Computed values

Formula, Space group, System, Theory, Remark, Result
a-SiO₂ with a surface OH coverage of 4.1 per nm², -, "reaction O-[C3H9Si]* + Mo(NtBu)2(NMe2)2 → O-Mo(NtBu)2(NMe2)* + [C3H9Si]NMe2 (Mo(NtBu)2(NMe2)2 = bis(tert-butylimido)bis(dimethylamido)molybdenum) at a full inhibitor layer of (dimethylamino)trimethylsilane (bound by SiMe3(NMe2) + H* → SiC3H9* + C2H7N; 2.8 per nm²), supercell area of 1.45 nm²", ωB97M-V//r²SCAN+rVV10, not checked against measurements; one patch of a glass that a learned potential made; the slab has a lower form, "reaction energy to the adsorbed products, relative to the separated reactants 0.89 eV; reaction energy including product desorption, relative to the separated reactants -0.01 eV"
SiB₃, No. 74, -, rev-vdW-DF2, not checked against measurements, enthalpy of formation at 298 K (harmonic approximation) -0.041 eV atom⁻¹
gaseous Al(OEt)2, -, name: diethoxoaluminium, ωB97M-V//ωB97X-D3(BJ), not checked against measurements, first vertical ionization energy 7.82 eV; AIE (cation rearranges) 6.50 eV; vertical electron affinity EA_v 1.15 eV; AEA 1.64 eV; anion vertical electron detachment energy (VEDE) 2.01 eV
the gas-phase abstraction MoBr4 + H → MoBr3 + HBr, -, -, transition-state theory with Eckart tunneling on ωB97M-V//ωB97X-D3(BJ), not checked against measurements, log10 of the per-collision reaction probability at 100 °C in the high-pressure limit -3.8; log10 of the per-collision reaction probability at 200 °C in the high-pressure limit -3.3; log10 of the per-collision reaction probability at 300 °C in the high-pressure limit -3.0; log10 of the per-collision reaction probability at 400 °C in the high-pressure limit -2.7
adsorbed HF on Si-terminated C54-TiSi₂(111), -, -, RPBE//rev-vdW-DF2, the same calculation in rev-vdW-DF2 missed its lab check on binding energies, "adsorption Gibbs free energy ΔG_ads(T, p) at T = 200 °C and p = 10 Pa, harmonic approximation 0.87 eV; adsorption Gibbs free energy ΔG_ads(T, p) at T = 300 °C and p = 10 Pa, harmonic approximation 1.05 eV; adsorption Gibbs free energy ΔG_ads(T, p) at T = 400 °C and p = 10 Pa, harmonic approximation 1.23 eV"
α-Si₃N₄, -, "bromine incorporated on the nitrogen sublattice, Wyckoff 6c, CN = 3 (Si), d_avg = 1.73 Å", DD-RSH-CAM, a charge may not be stable, ZPL (h⁺ capture at q = -1) 4.42 eV; reorganisation energy λ for hole capture by a centre of charge -1 1.18 eV; average phonon energy for hole capture in charge state -1 66 meV; lower-bound estimate of the Huang–Rhys parameter S for hole trapping in charge state -1 17.8; classical barrier for nonradiative hole capture in charge state -1 2.22 eV; peak photon energy emitted if hole capture by the -1 charge state is radiative 3.24 eV
Mg-Ta co-doped wurtzite GaN with 8.33% Mg and 4.17% Ta on the cation sites, -, "stress-free, Ga₄₂Mg₄Ta₂N₄₈ SQS supercell, one configuration", LDA, not checked against measurements, stiffened longitudinal acoustic velocity along c 7.67 km/s
unsupported 5-cation-layer HfO₂ (111) slab cleaved from the monoclinic P21/c phase, -, "2 F in place of one O, substitution density 4 per 49 Å² on each surface", LDA on r²SCAN+rVV10 geometries, not checked against measurements, "specific surface energy (mean of both faces, relative to the crystal and free HF and H2O at 0 K) -0.8 J/m2; total energy referenced to the monoclinic (P21/c) bulk crystal and isolated HF and H₂O at T = 0 K -238.2 meV per cation; total-energy change per oxygen atom of the bare film replaced by 2 F, with uptake of HF and release of H₂O (exothermic if negative) -1.842 eV; abs(E_vac(top face) − E_vac(bottom face)) 0.00 eV"
decomposition of surface-bound MoO₂I₂ to surface-bound MoO₂I and I on Mo(110) with 10.7 coadsorbed O atoms per nm², -, A = 1.12 nm², r²SCAN+rVV10//rev-vdW-DF2, "the same calculation in rev-vdW-DF2 missed its lab check on clean surfaces' barriers; the layer has a lower arrangement that the search missed; the barrier may be far too high, as the path may not begin at the reactant's lowest pose; the layer rearranges into a higher form than its reference, and a lower one may exist; no saddle was found on the path", "Ea,app along the proposed path (gas-phase reactant as reference) -3.50 eV; E_top − E_top(clean surface) for the proposed reaction path, both vs. gas phase 3.12 eV"
MgO, No. 225, "fluorine in an interstitial position, net charge -1 e", r2SCAN, -, d(F–Mg) for the 4 closest Mg atoms 1.87 Å; k_stretch(F–Mg) for the 4 nearest Mg atoms 9.2 eV/Å²; d(F–O) for the 4 closest O atoms 2.17 Å; k_stretch(F–O) for the 4 nearest O atoms 10.5 eV/Å²
Pt, No. 225, "1/6[112̄](111) slip, 3% tensile strain normal to the plane, including the work done against the constant normal stress", PBEsol on r²SCAN geometries, not checked against measurements; the energy rises all the way to the end, γ_usf with in-plane atomic positions held fixed and relaxation along the plane normal 250 mJ/m²
homogeneous gas-phase silylation step Zn(CH₃)₂ + Si₂H₆ → Zn(SiH₃)(CH₃) + SiH₃CH₃, -, -, transition-state theory with Eckart tunneling on CCSD(T)//ωB97X-D3(BJ), "not checked against measurements; its basis overbinds saddles with such heavy atoms, so the barrier is probably too low", log₁₀[k∞(100 °C)/(cm³ molec⁻¹ s⁻¹)] -36.1; log₁₀[k∞(200 °C)/(cm³ molec⁻¹ s⁻¹)] -31.4; log₁₀[k∞(300 °C)/(cm³ molec⁻¹ s⁻¹)] -28.3; log₁₀[k∞(400 °C)/(cm³ molec⁻¹ s⁻¹)] -26.1
CH₃C(O)₂CHC(CH₃)O* → CH₃C(O)₂CHC(CH₂)O* + H* on Ru(101̄1), -, -, harmonic transition-state theory on rev-vdW-DF2, this method missed its lab check on barriers, "log10(k1/s⁻¹), forward step, T = 200 °C 11.3; log10(k1/s⁻¹), forward step, T = 300 °C 11.6; log10(k1/s⁻¹), forward step, T = 400 °C 11.9; log10 of the backward rate constant in site⁻¹ s⁻¹ at 300 °C and unit coverages 6.4"
dissociation of ZnH(OH)⁺ into ZnH and OH⁺ in the gas phase, -, -, ωB97M-V//ωB97X-D3(BJ), not checked against measurements, fragmentation energy at 0 K 6.71 eV
BHBr₂* → BBr₂* + H* on W(110), -, -, r²SCAN+rVV10//rev-vdW-DF2, the same calculation in rev-vdW-DF2 missed its lab check, activation barrier relative to the adsorbed reactant 0.50 eV; TS energy vs. gas-phase reactant -2.66 eV
Si on Se's site in free-standing monolayer 2H-MoSe2, -, -, rev-vdW-DF2, not checked against measurements, formation energy when neutral (from diamond-structure Si and solid Se) 2.70 eV